DFT results

Hf3S3Se2Te, neutral Te_{S} defect in a sheet, 36-atom supercell / HSE06 / theoretical max. energy gap near EF: 1.132 eV / theoretical ε(lowest unoccupied) − ε(highest occupied): 1.132 eV